Simulation summary

Crystal; Case; Functional; Remark; Result
the gas-phase ligand exchange Al(CH3)2Cl + AlI3 → Al(CH3)2I + AlClI2; -; collision-limit rate theory on CCSD(T)//ωB97X-D3(BJ); "not checked against measurements; no saddle was found, and the real rate may be far lower"; "log10 of an upper bound on the rate constant in cm³ molecule⁻¹ s⁻¹ (100 °C, high-pressure limit) -9.8; log10 of an upper bound on the rate constant in cm³ molecule⁻¹ s⁻¹ (200 °C, high-pressure limit) -9.7; log10 of an upper bound on the rate constant in cm³ molecule⁻¹ s⁻¹ (300 °C, high-pressure limit) -9.7; log10 of an upper bound on the rate constant in cm³ molecule⁻¹ s⁻¹ (400 °C, high-pressure limit) -9.6"
NbF5 + SiH2 → Nb(SiH2F)F4 (insertion, gas phase); -; collision theory for hard spheres 5 Å across; "not checked against measurements; no saddle was found, and the real rate may be far lower; may be far slower at low pressure"; "log10 of an upper bound on the rate constant in cm³ molecule⁻¹ s⁻¹ (100 °C, high-pressure limit) -9.4; log10 of an upper bound on the rate constant in cm³ molecule⁻¹ s⁻¹ (200 °C, high-pressure limit) -9.3; log10 of an upper bound on the rate constant in cm³ molecule⁻¹ s⁻¹ (300 °C, high-pressure limit) -9.3; log10 of an upper bound on the rate constant in cm³ molecule⁻¹ s⁻¹ (400 °C, high-pressure limit) -9.2"
the gas-phase protolysis RhCl(CO)2 + HN(CH3)2 → Rh(N(CH3)2)(CO)2 + HCl; -; collision-limit rate theory on CCSD(T)//ωB97X-D3(BJ); "the same calculation in ωB97M-V missed its lab check on rates; no saddle was found, and the real rate may be far lower; the pair may be trapped as a complex"; "log10 of an upper bound on the rate constant in cm³ molecule⁻¹ s⁻¹ (100 °C, high-pressure limit) -17.9; log10 of an upper bound on the rate constant in cm³ molecule⁻¹ s⁻¹ (200 °C, high-pressure limit) -16.4; log10 of an upper bound on the rate constant in cm³ molecule⁻¹ s⁻¹ (300 °C, high-pressure limit) -15.4; log10 of an upper bound on the rate constant in cm³ molecule⁻¹ s⁻¹ (400 °C, high-pressure limit) -14.7"
RhH(CO)3 + SiH2Cl2 → RhH2(SiHCl2)(CO)3 (gas phase, oxidative addition); -; collision-limit rate theory on ωB97M-V//ωB97X-D3(BJ); "this method missed its lab check on rates; no saddle was found, and the real rate may be far lower; may be far slower at low pressure"; "log10 of an upper bound on the rate constant in cm³ molecule⁻¹ s⁻¹ (100 °C, high-pressure limit) -9.6; log10 of an upper bound on the rate constant in cm³ molecule⁻¹ s⁻¹ (200 °C, high-pressure limit) -9.5; log10 of an upper bound on the rate constant in cm³ molecule⁻¹ s⁻¹ (300 °C, high-pressure limit) -9.5; log10 of an upper bound on the rate constant in cm³ molecule⁻¹ s⁻¹ (400 °C, high-pressure limit) -9.6"
gas-phase ligand exchange Sn(N(CH3)2)4 + AlH3 → SnH(N(CH3)2)3 + AlH2(N(CH3)2); -; collision theory for hard spheres 5 Å across; "not checked against measurements; no saddle was found, and the real rate may be far lower; the pair may be trapped as a complex"; "log10 of an upper bound on the rate constant in cm³ molecule⁻¹ s⁻¹ (100 °C, high-pressure limit) -9.4; log10 of an upper bound on the rate constant in cm³ molecule⁻¹ s⁻¹ (200 °C, high-pressure limit) -9.3; log10 of an upper bound on the rate constant in cm³ molecule⁻¹ s⁻¹ (300 °C, high-pressure limit) -9.3; log10 of an upper bound on the rate constant in cm³ molecule⁻¹ s⁻¹ (400 °C, high-pressure limit) -9.2"
the gas-phase protolysis SnCl2 + N2H4 → Sn(NH2NH)Cl + HCl; -; collision-limit rate theory on r2SCAN-D4//ωB97X-D3(BJ); "the same calculation in ωB97M-V missed its lab check on rates; no saddle was found, and the real rate may be far lower"; "log10 of an upper bound on the rate constant in cm³ molecule⁻¹ s⁻¹ (100 °C, high-pressure limit) -20.3; log10 of an upper bound on the rate constant in cm³ molecule⁻¹ s⁻¹ (200 °C, high-pressure limit) -18.1; log10 of an upper bound on the rate constant in cm³ molecule⁻¹ s⁻¹ (300 °C, high-pressure limit) -16.6; log10 of an upper bound on the rate constant in cm³ molecule⁻¹ s⁻¹ (400 °C, high-pressure limit) -15.6"
the gas-phase protolysis Co(tmeda)Cl2 + CH3OH → Co(tmeda)(CH3O)Cl + HCl; tmeda: tetramethylethylenediamine; collision-limit rate theory on ωB97M-V//ωB97X-D3(BJ); "this method missed its lab check on rates; no saddle was found, and the real rate may be far lower"; "log10 of an upper bound on the rate constant in cm³ molecule⁻¹ s⁻¹ (100 °C, high-pressure limit) -23.3; log10 of an upper bound on the rate constant in cm³ molecule⁻¹ s⁻¹ (200 °C, high-pressure limit) -20.4; log10 of an upper bound on the rate constant in cm³ molecule⁻¹ s⁻¹ (300 °C, high-pressure limit) -18.6; log10 of an upper bound on the rate constant in cm³ molecule⁻¹ s⁻¹ (400 °C, high-pressure limit) -17.3"
reaction of NbCl5 with HCOOH to form Nb(HCOO)Cl4 and HCl in the gas phase; -; collision-limit rate theory on PBE0-D3(BJ)//ωB97X-D3(BJ); "the same calculation in ωB97M-V missed its lab check on rates; no saddle was found, and the real rate may be far lower; a second search found a slower path, over a saddle"; "log10 of an upper bound on the rate constant in cm³ molecule⁻¹ s⁻¹ (100 °C, high-pressure limit) -10.0; log10 of an upper bound on the rate constant in cm³ molecule⁻¹ s⁻¹ (200 °C, high-pressure limit) -10.0; log10 of an upper bound on the rate constant in cm³ molecule⁻¹ s⁻¹ (300 °C, high-pressure limit) -10.1; log10 of an upper bound on the rate constant in cm³ molecule⁻¹ s⁻¹ (400 °C, high-pressure limit) -10.1"
oxidative addition of HI to Ir(acac)(CO) to form IrH(acac)I(CO) in the gas phase; acac: acetylacetonate; collision theory for hard spheres 5 Å across; "not checked against measurements; no saddle was found, and the real rate may be far lower; may be far slower at low pressure"; "log10 of an upper bound on the rate constant in cm³ molecule⁻¹ s⁻¹ (100 °C, high-pressure limit) -9.6; log10 of an upper bound on the rate constant in cm³ molecule⁻¹ s⁻¹ (200 °C, high-pressure limit) -9.6; log10 of an upper bound on the rate constant in cm³ molecule⁻¹ s⁻¹ (300 °C, high-pressure limit) -9.5; log10 of an upper bound on the rate constant in cm³ molecule⁻¹ s⁻¹ (400 °C, high-pressure limit) -9.5"
the gas-phase oxygen transfer Ir(EtCp) + N2O → IrO(EtCp) + N2; -; collision theory for hard spheres 5 Å across; "not checked against measurements; no saddle was found, and the real rate may be far lower; needs a change of spin, so may be far slower"; "log10 of an upper bound on the rate constant in cm³ molecule⁻¹ s⁻¹ (100 °C, singlet path, high-pressure limit) -9.4; log10 of an upper bound on the rate constant in cm³ molecule⁻¹ s⁻¹ (200 °C, singlet path, high-pressure limit) -9.4; log10 of an upper bound on the rate constant in cm³ molecule⁻¹ s⁻¹ (300 °C, singlet path, high-pressure limit) -9.4; log10 of an upper bound on the rate constant in cm³ molecule⁻¹ s⁻¹ (400 °C, singlet path, high-pressure limit) -9.3"
gas-phase formation of Hf(CH3)Cl3 and Al(CH3)2Cl from HfCl4 and Al(CH3)3 via ligand exchange; -; collision-limit rate theory on r2SCAN-D4//ωB97X-D3(BJ); "not checked against measurements; no saddle was found, and the real rate may be far lower"; "log10 of an upper bound on the rate constant in cm³ molecule⁻¹ s⁻¹ (100 °C, high-pressure limit) -10.3; log10 of an upper bound on the rate constant in cm³ molecule⁻¹ s⁻¹ (200 °C, high-pressure limit) -9.9; log10 of an upper bound on the rate constant in cm³ molecule⁻¹ s⁻¹ (300 °C, high-pressure limit) -9.7; log10 of an upper bound on the rate constant in cm³ molecule⁻¹ s⁻¹ (400 °C, high-pressure limit) -9.6"
the gas-phase oxidative addition CoCp(CO) + SiH2Cl2 → Co(SiH2Cl)CpCl(CO); -; collision-limit rate theory on PBE0-D3(BJ)//ωB97X-D3(BJ); "the same calculation in ωB97M-V missed its lab check on rates; no saddle was found, and the real rate may be far lower; needs a change of spin, so may be far slower; may be far slower at low pressure"; "log10 of an upper bound on the rate constant in cm³ molecule⁻¹ s⁻¹ (100 °C, singlet path, high-pressure limit) -11.7; log10 of an upper bound on the rate constant in cm³ molecule⁻¹ s⁻¹ (200 °C, singlet path, high-pressure limit) -12.6; log10 of an upper bound on the rate constant in cm³ molecule⁻¹ s⁻¹ (300 °C, singlet path, high-pressure limit) -13.1; log10 of an upper bound on the rate constant in cm³ molecule⁻¹ s⁻¹ (400 °C, singlet path, high-pressure limit) -13.4"
gas-phase formation of TiF3I and AlFI2 from TiF4 and AlI3 via ligand exchange; -; collision-limit rate theory on PW6B95-D3(BJ)//ωB97X-D3(BJ); "not checked against measurements; no saddle was found, and the real rate may be far lower"; "log10 of an upper bound on the rate constant in cm³ molecule⁻¹ s⁻¹ (100 °C, high-pressure limit) -9.9; log10 of an upper bound on the rate constant in cm³ molecule⁻¹ s⁻¹ (200 °C, high-pressure limit) -9.7; log10 of an upper bound on the rate constant in cm³ molecule⁻¹ s⁻¹ (300 °C, high-pressure limit) -9.7; log10 of an upper bound on the rate constant in cm³ molecule⁻¹ s⁻¹ (400 °C, high-pressure limit) -9.6"
reaction of MoCl5 with HCOOH to form Mo(HCOO)Cl4 and HCl in the gas phase; -; collision-limit rate theory on PW6B95-D3(BJ)//ωB97X-D3(BJ) (ωB97X-V for some structures); "the same calculation in ωB97M-V missed its lab check on rates; no saddle was found, and the real rate may be far lower"; "log10 of an upper bound on the rate constant in cm³ molecule⁻¹ s⁻¹ (100 °C, high-pressure limit) -10.3; log10 of an upper bound on the rate constant in cm³ molecule⁻¹ s⁻¹ (200 °C, high-pressure limit) -10.3; log10 of an upper bound on the rate constant in cm³ molecule⁻¹ s⁻¹ (300 °C, high-pressure limit) -10.3; log10 of an upper bound on the rate constant in cm³ molecule⁻¹ s⁻¹ (400 °C, high-pressure limit) -10.3"
the gas-phase ligand exchange WOF4 + AlH(CH3)2 → WH(O)F3 + Al(CH3)2F; -; collision theory for hard spheres 5 Å across; "not checked against measurements; no saddle was found, and the real rate may be far lower"; "log10 of an upper bound on the rate constant in cm³ molecule⁻¹ s⁻¹ (100 °C, high-pressure limit) -9.5; log10 of an upper bound on the rate constant in cm³ molecule⁻¹ s⁻¹ (200 °C, high-pressure limit) -9.4; log10 of an upper bound on the rate constant in cm³ molecule⁻¹ s⁻¹ (300 °C, high-pressure limit) -9.4; log10 of an upper bound on the rate constant in cm³ molecule⁻¹ s⁻¹ (400 °C, high-pressure limit) -9.4"
the gas-phase ligand exchange CuI + SiH3N(CH3)2 → Cu(N(CH3)2) + SiH3I; -; collision-limit rate theory on ωB97M-V//ωB97X-D3(BJ); "not checked against measurements; no saddle was found, and the real rate may be far lower; the pair may be trapped as a complex"; "log10 of an upper bound on the rate constant in cm³ molecule⁻¹ s⁻¹ (100 °C, high-pressure limit) -32.7; log10 of an upper bound on the rate constant in cm³ molecule⁻¹ s⁻¹ (200 °C, high-pressure limit) -27.7; log10 of an upper bound on the rate constant in cm³ molecule⁻¹ s⁻¹ (300 °C, high-pressure limit) -24.4; log10 of an upper bound on the rate constant in cm³ molecule⁻¹ s⁻¹ (400 °C, high-pressure limit) -22.1"